First-principles data

## AgAlTe2 (I-42d), temperature: 300
Boltzmann equation in PBEsol results
directionally averaged lattice thermal conductivity κ<sub>l</sub> at 300 K from the phonon BTE with PBEsol force constants: 2.16 W/m-K
lowest directional κ<sub>L</sub> at 300 K from the PBEsol phonon Boltzmann transport equation: 2.04 W/m-K
max/min anisotropy ratio of κ<sub>lat</sub> at 300 K from Boltzmann transport calculations using the PBEsol functional: 1.09
mean frequency-normalised phonon broadening at 300 K from Boltzmann transport with the PBEsol functional: 2.30 %
coherence fraction κ<sub>C</sub>/κ<sub>L</sub> at 300 K (PBEsol, BTE): 4.00 %

## La<sub>4</sub>In<sub>2</sub>O (I4/mmm, no. 139), (112) face
DFT-r2SCAN results
surface energy per unit area: 0.79 J/m2